We ran transition-state theory on ωB97M-V//r2SCAN+rVV10 on the reaction SiMe3(NHSiMe3) → hmds* + H* (by N-H scission, opening one of the surface's Si-O bonds; SiMe3(NHSiMe3) = hexamethyldisilazane) on non-crystalline SiO2 with 4.1 surface OH groups per square nanometer (cell footprint 1.45 nm², gas pressure set to 10 Pa) (remark: r2SCAN+rVV10 missed its lab check on sticking probabilities; one patch of a glass that a learned potential made; the adsorbed and transition states count from slightly different forms of the surface; the slab has a lower form; with estimated vibrations) and found that its log10(k/s⁻¹) from the adsorbed state at 250 °C is -0.8.